Computed values

When V_O + N near the interface of a-HfO2 on a-SiO2 (0.3 Å deep in a-HfO2, measured from interface 1) is calculated with HISS (remark: one site in one model; one charge is only metastable; the glass itself may hold the carrier; the same calculation in HSE06 missed its lab check), the Et − Ev (+3/+2), a-HfO2 is -0.19 eV.
When the La–C complex (La_{Al}–C_{O}) in α-Al2O3 (R-3c, #167) (charge +1, spin 1/2, about C1 symmetry, nucleus: La with 9 O at 2.16 to 2.99 Å and 1 C at 2.38 Å, part of the defect, 2.38 Å from the atom with the most spin) is calculated with DD-PBE0 on HSE06 geometries (remark: this charge is never the stable one; the isotropic part lacks core polarization), the ¹³⁹La isotropic hyperfine coupling constant is -30.4 MHz and the anisotropic HF constant b of ¹³⁹La (defined by A∥ = a + 2b) is 15.6 MHz.
When gaseous Cu(thd)2 (name: bis(2,2,6,6-tetramethyl-3,5-heptanedionato)copper) is calculated with ωB97M-V//ωB97X-D3(BJ) (remark: a ground state's spin is unsure), the ΔE for cation relaxation from the neutral equilibrium structure is -0.42 eV.
We ran hybrid DFT (HSE06) on an H interstitial near where HfO2 meets the (0001) face of GaN (1.3 Å inside the amorphous HfO2 from interface 1, where it meets the Ga face (0001) of GaN, charge +1 geometry bonded to 1 O, charge -1 geometry bonded to 2 Hf) (remark: one site in one model) and found that its total spin magnetisation in charge state -1 is 0.00 μB, its d(H–Hf), shortest bond of the H atom, q = -1 is 1.971 angstrom and its intrinsic atomic orbital (IAO) partial charge of H in charge state -1 is -0.25 e.
When the first transition state in the aqueous cleavage of the Si-O bond of Si(OH)3-OC2H5 (a cluster model of deposited SiO2) by water (helped by H3PO4) (3 further explicit waters, etchant at 1 mol/L, associative path; at this point: Si-O forms and H transfer) is calculated with B3LYP-D4/C-PCM, the distance between the central Si and the leaving O is 1.763 angstrom, the imag. freq. (abs. value) is 480 1/cm, the d(Si–O) of the forming bond is 2.025 angstrom and the angle between the forming bond and the leaving-group bond is 178 °.
We ran PBEsol on HSE06 geometries on Sc on Hf's site next to Ti on Hf's site in monoclinic HfO2 (P21/c) (charge 0, spin 1/2, about C1 symmetry, nucleus: O with 3 Hf at 2.03 to 2.16 Å, 2.85 Å from the atom with the most spin) (remark: a lower, rearranged state exists) and found that its ¹⁷O hyperfine coupling (Axx + Ayy + Azz)/3 is -3.25 MHz, its anisotropic ¹⁷O hyperfine coupling constant b (A∥ = a + 2b) is -8.72 MHz, its eQV_zz/h at the ¹⁷O nucleus is -0.96 MHz and its integrated spin magnetization in the atom's Voronoi volume is 0.055 electrons.
When a substitutional Bi impurity at the Si site (Bi_{Si}) in beta-Si3N4 (q = -1, off-site relaxation to a geometry resembling Bi_i + neighboring vacancy) is calculated with r2SCAN + T-matrix (remark: not checked against measurements; the defect's scattering is probably a little low; a charged defect's resonance can depend on the cell's size; this method makes the pure crystal's conductivity far too high), the lowest phonon scattering resonance frequency (sharp or broad) from phase-shift analysis is 2.5 THz.
We ran PBE0-D3(BJ)//ωB97X-D3(BJ) on the gas-phase ligand exchange SiCl(CH2CH3)2(CH3) + Zn(C2H5)2 → SiCl(CH2CH3)3 + Zn(C2H5)(CH3) (remark: not checked against measurements; a lower saddle may exist) and found that its enthalpy of activation at 298 K (singlet pathway, from separated reactants) is 166.2 kJ mol⁻¹.
When the reaction Zr(cyclo[CCHCHCHCH])(N(CH3)2)3* → Zr(N(CH3)2)3* + cyclo[CCHCHCHCH]* on Al-terminated D023-ZrAl3(110) is calculated with harmonic transition-state theory on RPBE//rev-vdW-DF2, the log10(k1/s⁻¹), forward step, T = 200 °C is 4.5, the log10(k1/s⁻¹), forward step, T = 300 °C is 5.8, the log10(k1/s⁻¹), forward step, T = 400 °C is 6.8 and the lg(k_rev/s⁻¹) at 300 °C, site-normalised, unit coverages is 3.0.
We ran HSE06-D3(BJ)//r2SCAN+rVV10 on the reaction Hf* + 4 F* + 3 C2H6(g) → Hf vacancy + HfF(C2H5)3(g) + 3 HF(g) at a top Hf atom (originally bonded to 6 F) on HfF4(-111) (1.78 nm² cell) (remark: r2SCAN+rVV10 missed its lab check on which materials etch) and found that its overall reaction energy, normalized per atom removed is 9.93 eV.
We ran transition-state theory with Eckart tunneling on ωB97M-V//ωB97X-D3(BJ) on SiHCl2OH + H2O → SiHCl(OH)2 + HCl (gas-phase protonolysis) (remark: this method missed its lab check on rates; part of the path wasn't followed, so the barrier may be higher) and found that its log10 k at 100 °C (high-pressure limit, k in cm³ molecule⁻¹ s⁻¹) is -21.8, its log10 k at 200 °C (high-pressure limit, k in cm³ molecule⁻¹ s⁻¹) is -20.1, its log10 k at 300 °C (high-pressure limit, k in cm³ molecule⁻¹ s⁻¹) is -19.1 and its log10 k at 400 °C (high-pressure limit, k in cm³ molecule⁻¹ s⁻¹) is -18.3.
We ran LAK on r2SCAN geometries on a Ga atom (bonded to 4 O; 3.24 Å from the defect) at an O vacancy holding one H (charge -1; as H on metal; the missing O was bonded to 3 Ga; nearest metals Ga at 1.6 Å, Ga at 1.9 Å, Ga at 2.1 Å, Ga at 3.2 Å and Ga at 3.4 Å) in amorphous Ga2O3 (remark: such values missed their lab check; a learned potential made the glass; metals trap two of the electrons) and found that its ⁷¹Ga quadrupole coupling C_Q (eQV_zz/h) is -16.3 MHz.
We ran DFT (r2SCAN) on an O vacancy with added 2 H near the interface of Al2O3 on Ga-terminated GaAs(001) (0.1 Å into the amorphous Al2O3 from interface 1, the upper cation-terminated (001) face of GaAs against Al2O3) (remark: one site in one model; includes a wider rearrangement of the stack; a lower structure may be missing; the passivant doesn't stay bonded at the defect; not checked against measurements) and found that its energy released on binding 2 free H atoms, EF = E_VBM of GaAs is 3.97 eV.
When interstitial Au in ferroelectric LiNbO3 (R3c) is calculated with hybrid DFT (HSE06) (remark: the guest may have taken a host atom's site; this charge state isn't settled), the r_min(Au–O), charge state q = +5 is 1.97 angstrom, the r_min(Au–O), charge state q = +3 is 2.01 angstrom and the r_min(Au–O), charge state q = +1 is 2.10 angstrom.
When the decomposition of adsorbed Si2H6 to adsorbed SiH3SiH2 and adsorbed H on silicon-terminated HfSi(210) (indexed with b < c < a) is calculated with RPBE//rev-vdW-DF2, the transition-state energy relative to the gas-phase reactant is -0.51 eV.
When the reaction Zr(CH3O)(MeCp)2* → Zr(MeCp)2* + CH3O* on Si-terminated ZrSi2(021) (axes c < a < b) is calculated with optB88-vdW//rev-vdW-DF2 (remark: this method puts whole depositions too far uphill), the reaction energy with each species adsorbed separately is -0.52 eV.
When the band of the antisymmetric Si-F stretch of F bonded to Mo and Si (one mode per cell) at the reacting site before the step F* + SiF3* → SiF4 (earlier: SiF4 dissociates at its bond to F) on adsorbate-free Mo(110) (1.1 nm² surface cell) is calculated with r2SCAN+rVV10 (remark: such values missed their lab check in r2SCAN+rVV10), the harmonic vibrational wavenumber ν̃ is 713 1/cm.
We ran ωB97X-D3(BJ) on the transition state of the gas-phase ligand exchange MoO2(acac)2 + AlCl3 → MoO2(acac)Cl + Al(acac)Cl2 (singlet path; acac: acetylacetonate) and found that its bond-forming Al···O distance is 1.83 angstrom and its Mayer bond order (MBO) of the Al–O bond being formed is 1.42.
We ran DFT (r2SCAN) on ZrN (Fm-3m, #225) (under (001)[100] shear, all other stress components relaxed) and found that its elastic strain energy per atom at a shear strain of 35% is 542.6 meV/atom.
When a Zr atom (bonded to 6 O at 2.10 to 2.30 Å and 1 Cl at 2.42 Å; bonded to the added Cl; 1.7 Å into the orthorhombic Hf0.5Zr0.5O2 from the interface) at an O vacancy with added Cl (charge 0; spin moment 1 μB; 0.6 Å into the orthorhombic Hf0.5Zr0.5O2 from the interface) in a stack of o-Hf0.5Zr0.5O2(100) on a-SiO2 is calculated with PBEsol ΔSCF on HSE06 geometries (remark: atoms' shifts narrowly missed their lab check; one small model of the interface; the alloy is an ordered stand-in), the initial-state ΔEB of Zr 3d relative to the mean line in orthorhombic Hf0.5Zr0.5O2 without the defect is -0.69 eV and the Zr 3d core-level shift due to final-state effects, taking as reference the mean line inside the defect-free orthorhombic Hf0.5Zr0.5O2 film is -0.70 eV.
We ran rev-vdW-DF2 on subsurface interstitial B under the Al-terminated Al3Ti(110) surface (1.4 B atoms/nm², most stable site up to 2.15 Å deep) and found that its vertical position of B above the clean surface's outermost atoms is -2.49 angstrom, its B–Al nearest-neighbour distance is 2.09 angstrom, its B–Ti nearest-neighbour distance is 2.11 angstrom and its Bader charge of the boron atom is -2.71 e.
We ran LC-ωPBE-D3(BJ)/SMD//B3LYP-D4 on the aqueous cleavage of the Si-N bond of Si(NHSiH3)2(OH)-NHSiH3 (a cluster model of silicon nitride) by water (helped by acetic acid) (3 further explicit waters, etchant at 1 mol/L, associative path) (remark: this method missed its lab check; the change with temperature is unreliable; ωB97M-V's Si-N barriers are far below those from measured etch rates) and found that its log10 of the pseudo-first-order Eyring rate constant per bond in s⁻¹ at 80 °C and 1 mol/L etchant is 2.2.
When polar orthorhombic (Pca21) ZrO2 with Sc on 6.25% of the cation sites and H on 3.12% of the anion sites (stress-free, one quasi-random Zr30Sc2O62H2 cell) is calculated with r2SCAN+rVV10, the average Bader charge of Sc is 2.11 e, the average Bader charge of Zr is 2.68 e, the average Bader charge of O is -1.35 e and the average Bader charge of H is -0.65 e.
When the CO adsorbate on the IrAl(110) slab with mixed Al–Ir termination and a pre-existing I adlayer of 4.9 atoms/nm² (supercell area of 1.02 nm²) is calculated with RPBE//rev-vdW-DF2 (remark: the same calculation in rev-vdW-DF2 missed its lab check on clean surfaces), the Ead (negative = bound) is -1.43 eV and the ΔE_ads relative to the clean surface (positive = weaker adsorption) is 0.42 eV.